DFT results

cubic W (wolfram) in Im3̄m, cubic, Ru on W's site at the 1/2⟨111⟩ 71° mixed dislocation, b = 1/2⟨111⟩, line direction ⟨111⟩, slip plane (110), defect spacing of 8.2 Å along the line; DFT (PBEsol); Ru nearest-neighbour distance in bulk: 2.74 Å; net charge on the ruthenium atom from Löwdin population analysis, in the bulk: 0.20 e
amorphous SiO₂ with a surface Si-CH₃ density of 4.1 nm⁻², Al atom (bonded to 3 C, and to O of the surface) of intact adsorbed AlEt3, surface concentration Γ = 0.69 nm⁻²; PBEsol ΔSCF on r²SCAN+rVV10 geometries (remark: not checked against measurements; one small patch, and a learned potential made the glass; at best metastable, as a reacted form is lower); shift in Al 2p3/2 binding energy from that of Al bonded to 3 C in triethylaluminium vapour: -1.98 eV
layered hexagonal GaN doped with 8.33 cat% Lu, held flat, on a wurtzite-phase (0001) template at -2% epitaxial strain, single quasirandom Ga₄₄Lu₄N₄₈ supercell; DFT-LDA (remark: the same calculation in HSE06 missed its lab check); theoretical energy band gap (counting any defect levels): 1.82 eV
an isolated pair of neutral Al and Mo atoms, lowest electronic state found, relative to the separate atoms; scalar-relativistic CCSD(T) (remark: not checked against measurements); energy relative to the separated atoms at R = 1.3 Å: 28.02 eV; energy relative to the separated atoms at R = 1.4 Å: 18.04 eV; energy relative to the separated atoms at R = 1.5 Å: 11.57 eV; energy relative to the separated atoms at R = 1.6 Å: 7.335 eV; energy relative to the separated atoms at R = 1.8 Å: 2.732 eV; energy relative to the separated atoms at R = 2 Å: 0.637 eV
the reaction CH3NHC* → CH3NC* + H* on Ni-terminated δ-Ni2Si(100) (axes b < a < c); RPBE//rev-vdW-DF2; E_a from the adsorbed reactant: 0.91 eV
amorphous In-Zn mixed oxide with a molar In-to-Zn ratio of 1:3, H atom (neighbours Zn at 1.61 Å (which has 3 O), Zn at 1.65 Å (3 O); nearest O at 2.27 and 2.34 Å) at interstitial H (charge -1; as H on metal; nearest metals Zn at 1.6 Å, Zn at 1.7 Å, In at 2.7 Å, Zn at 2.7 Å and In at 2.8 Å); r2SCAN meta-GGA (remark: such values missed their lab check, which had only other elements; a learned potential made the glass; usually not the lowest form at this charge); C_Q(²H): 0.056 MHz; EFG tensor asymmetry: 0.77
the gas-phase dissociative ionization e⁻ + AlF2Cl → AlFCl⁺ + F + 2 e⁻; CCSD(T)//ωB97X-D3(BJ) (remark: not checked against measurements); 0 K thermochemical limit for the reaction: 14.87 eV
a-InGaZnO₄ (low density, 5.24 g/cc), O atom (bonded to 1 In, 1 Ga and 1 Zn; 2.83 Å from the defect) at interstitial H (charge -1; as a hydroxyl; nearest metals Zn at 2.6 Å, In at 2.7 Å, In at 2.7 Å, Ga at 3.0 Å and Ga at 3.3 Å); r2SCAN meta-GGA (remark: not checked against measurements; a learned potential made the glass; metals trap two of the electrons, and in HSE06 such forms are almost never as stable as charge +1; includes a lasting rearrangement of the glass; without the cell's charged background, about 0.2 eV higher per unit of positive charge; with the core hole its sign may differ); initial-state ΔBE(O 1s) vs. the O mean in the defect-free film: 0.47 eV; O 1s BE shift (initial state only, same atom, defective minus pristine): 0.17 eV
gaseous SnFCl⁻, doublet, anion of: chlorofluorotin; ωB97X-D3(BJ); harmonic wave number ν̃ of vibration 1 of 3 in order of increasing energy: 133 cm^-1; harmonic wave number ν̃ of vibration 2 of 3 in order of increasing energy: 271 cm^-1; harmonic wave number ν̃ of vibration 3 of 3 in order of increasing energy: 484 cm^-1
antipolar o-ZrO₂ (Pbca) with 3.12% Sr cation substitution compensated by 1.56% vacancies on the O sublattice, epitaxially strained to the (111) plane of the polar phase at -3% biaxial strain, in its own lowest-energy orientation, single Zr₃₁SrO₆₃ SQS; DFT (PBEsol) (remark: not checked against measurements); pseudocubic short-axis length: 4.986 Å; second-longest pseudocubic lattice parameter: 5.052 Å; length of the longest pseudocubic cell edge: 5.199 Å
wurtzite AlN alloyed with Sc at 41.7% of the cation sites, (0001) epitaxial film, -2% biaxial strain, alloy modeled by one Al₂₈Sc₂₀N₄₈ SQS; r²SCAN+rVV10 (remark: not checked against measurements); a: 3.242 Å; lattice constant c: 5.123 Å
N on O's site in amorphous In-Zn oxide (In:Zn = 2:1), at an O site originally bonded to Zn at 1.96 Å, Zn at 2.04 Å, In at 2.13 Å, In at 2.20 Å; HSE06 (relaxed in HSE06) (remark: a learned potential made the glass; not checked against measurements, and a related check on crystals missed; the RPA puts such levels lower in energy; one site in one model); (+/-) level's depth below the conduction band minimum: 0.66 eV
AuAl2 in Fm-3m, Cl trapped at a vacancy of Au; r²SCAN+rVV10 on rescaled r²SCAN geometries (remark: not checked against measurements; it has a very soft mode at the vacancy, so its vibrations are rough); base-10 logarithm of the number of vacancies per host atom needed to bind half of the chlorine atoms at 100 °C: -39.8; base-10 logarithm of the number of vacancies per host atom needed to bind half of the chlorine atoms at 400 °C: -22.5; base-10 logarithm of the number of vacancies per host atom needed to bind half of the chlorine atoms at 800 °C: -14.4
reaction Ni(iPr-amd)2* → Ni(CH3CH(CH2)NC(CH3)NCH(CH3)CH3)(iPr-amd)* + H* on Al/Ni-terminated NiAl(110) precovered with 2.4 CH3 per nm², 1.64 nm² cell, iPr-amd: N,N'-diisopropylacetamidinate; r²SCAN+rVV10//rev-vdW-DF2 (remark: the same calculation in rev-vdW-DF2 missed its lab check on clean surfaces' barriers; the clean surface was searched harder than the layer; it binds differently on the clean surface); difference in gas-referenced transition-state energy between the covered and clean surfaces (covered − clean): 1.03 eV
tetragonal HfSiO₄ (hafnium orthosilicate) in I4₁/amd, tetragonal, Mo atom occupying a Si lattice site; r²SCAN with HSE06 band edges (remark: such peaks were too low in GaN); peak emission energy E_em for hole capture at charge 0 (if radiative): 2.72 eV
aqueous [WO2F4]²⁻, octahedral, singlet; B3LYP-D4/C-PCM with no outer waters; highest normal-mode frequency (harmonic): 932 cm^-1
a-TiO₂ slab with 4.1 surface OH per nm², reaction O-[C6H11]* + Ru(EtCp)2 → O-Ru(EtCp)* + [C6H11]EtCp (Ru(EtCp)2 = bis(ethylcyclopentadienyl)ruthenium) at a full inhibitor layer of 3-hexyne (bound by hexyne + H* → C6H11*; 2.7 per nm²), slab cell with a surface area of 1.46 nm²; HSE06-D3(BJ)//r²SCAN+rVV10 (remark: not checked against measurements; a higher saddle may lie on the way; an unconfirmed saddle; one patch of a glass that a learned potential made); E_TS relative to the separated reactants: 2.73 eV; energy barrier with respect to the adsorbed state: 3.43 eV
NiCl₂ (101̄4) surface, reaction Ni* + 2 Cl* + DME(g) → Ni vacancy + NiCl2(DME)(g) (DME = 1,2-dimethoxyethane) at a top Ni atom (originally bonded to 5 Cl), A = 1.44 nm² per surface cell; ωB97M-V//r²SCAN+rVV10 (remark: not checked against measurements); overall ΔE per removed atom: 1.94 eV
Co_2/Gr, most stable configuration found, no reaction with the surface; DFT (PBEsol) (remark: the same calculation in r2SCAN+rVV10 missed its lab check); energy released per atom when isolated adatoms aggregate into the cluster (positive if exothermic): 0.65 eV; energy cost of splitting off one atom as an isolated adatom: 1.30 eV; energy per metal atom referenced to the bulk phase of the metal: 3.41 eV; binding energy per atom relative to free atoms (positive = bound): 2.41 eV
fluorinated β-Ga₂O₃(010) with 11.6 F/nm², reaction Ga* + 3 F* + 3 C2H6(g) → Ga vacancy + Ga(C2H5)3(g) + 3 HF(g) at a top Ga atom (originally bonded to 3 F and 2 O), A = 1.37 nm² per surface cell; r²SCAN+rVV10 (remark: this method missed its lab check on which materials etch; the surface is metastable, as it has a lower form); overall ΔE per removed atom: 8.17 eV
reaction RhCp(CO)2(g) + 5/2 N2H4(g) → Rh(s) + 5 HCN(g) + 2 CO(g) + 5 H2(g); ωB97M-V with measured sublimation enthalpies (remark: this method missed its lab check); ΔH_rxn(298 K): 3.93 eV
antipolar o-HfO₂ (Pbca) with 6.25% Ni cation substitution compensated by 3.12% vacancies on the O sublattice, σ = 0, single SQS configuration, Hf₃₀Ni₂O₆₂; DFT-LDA (remark: not checked against measurements); ΔE relative to the polar Pca2_1 phase: -9.4 meV per formula unit
β-trisilicon tetranitride in P6₃/m, hexagonal, Zn atom occupying a Si lattice site, charge 0, spin 1, about Cs symmetry, nucleus: N with 2 Si at 1.73 Å and 1 Zn at 1.99 Å, 3.05 Å from the atom with the most spin; HSE06 hybrid DFT; a_iso(¹⁴N): 11.6 MHz; ¹⁴N dipolar HFCC A_dip (A∥ = A_iso + 2A_dip): 17.0 MHz; quadrupolar coupling constant C_Q for nitrogen-14: 4.22 MHz; asymmetry parameter of the electric-field-gradient (EFG) tensor: 0.52; spin density integrated over the atom's Voronoi cell: 0.703 electrons; s-projected spin magnetization within the atom's PAW sphere: 0.017 electrons
platinum cluster (n = 6) on a bare monoclinic-phase HfO₂(1̄11) substrate, before reaction with the surface; DFT (PBEsol) (remark: the same calculation in r2SCAN+rVV10 missed its lab check; rests on an intact structure that is metastable against reacting with the surface; the flat form isn't level); energy of the heaped or upright form less the flat-lying form: -0.47 eV
a bilayer of WSSe (S-W-Se from the bottom) with its upper layer shifted 7/12 of the cell's long diagonal from AbA AbA stacking, sites lettered from the bottom, anions in capitals, AbA BcB is at 1/3; r²SCAN+rVV10 (remark: not checked against measurements); total energy relative to the AbA BcB configuration: 12.30 meV per unit cell; vertical distance between the nearest atomic planes of adjacent layers: 3.280 Å; out-of-plane potential difference (top minus bottom, in vacuum): 1400.4 mV
(3 NH₂ + 1 NH₃) per 4 top Al atoms on AlN(0001), reaction N-H* + MoO2Cl2 → N-MoO2Cl* + HCl, slab cell with a surface area of 1.00 nm²; ωB97M-V//r²SCAN+rVV10 (remark: not checked against measurements; other bonds change too; the adsorbed by-product has given its proton to another atom; the polar slab has an unscreened field); energy of the adsorbed products relative to the separated reactants: -1.00 eV; by-product desorption energy: 0.77 eV
gas-phase dissociation PhCOOH → C7H5O2 (SMILES [O]C(=O)c1ccccc1) + H, parent molecule: benzoic acid; ωB97M-V//ωB97X-D3(BJ) (remark: not checked against measurements); bond dissociation energy (BDE) at 0 K: 4.69 eV
free-standing (111) slab of monoclinic (P21/c) ZrO₂ with 5 cation layers, under +1.5% biaxial strain, clean surfaces; one-shot HSE06 on r²SCAN+rVV10 orbitals and geometries (remark: not checked against measurements); surface energy per unit area (mean of both faces, relative to the equally strained crystal): 1.30 J/m²; energy above the unstrained bulk P21/c phase: 426.9 meV per cation; E_bulk(parent crystal, same strain) − E_bulk(monoclinic P21/c, unstrained): 13.3 meV per cation
an O vacancy with added S near the interface of amorphous Al2O3 on amorphous InGaZnO4, 0.6 Å into the amorphous Al2O3 from interface 1; HSE06 hybrid DFT (remark: one site in one model; a lower structure may be missing; includes a wider rearrangement of the stack; its depth differs with its charge; not checked against measurements); energy released on binding a free S atom, with the Fermi level at the valence-band maximum of amorphous InGaZnO₄: 4.38 eV; sulfur binding energy (positive when bound, relative to the free atom) for a midgap Fermi level in amorphous InGaZnO₄: 1.76 eV
wurtzite AlN with Y on 16.7% of the cation sites, (0001) film at +3% biaxial strain, one quasi-random Al40Y8N48 cell; r²SCAN+rVV10 (remark: not checked against measurements); a: 3.321 Å; lattice constant c: 4.948 Å
Ru(0001) slab with an ordered (2×2) overlayer of O adatoms in threefold hcp positions (¼ monolayer), Cl atom (bonded to 3 Ru of the surface) of reacted SiMe3Cl (split into C3H9Si (on O) and Cl (on Ru)), surface concentration Γ = 0.99 nm⁻²; r²SCAN+rVV10 (remark: other products may be lower); distance from Cl to the nearest surface Ru atom: 2.45 Å; longest Cl–Ru bond length to the surface: 2.70 Å; height along the surface normal, measured from the adsorbate-free slab's topmost heavy atom: 0.8 Å
rhombohedral Ca₂Pd₃Ge (calcium palladium germanide) in R3̄m, rhombohedral; r²SCAN + Boltzmann transport (remark: this method missed its lab check); ρ_ph along the a axis at 673 K: 41.1 uOhm cm; electron-phonon resistivity at 673 K along [001]: 21.0 uOhm cm; average electrical resistivity over crystal directions at 673 K, phonon scattering only: 31.2 uOhm cm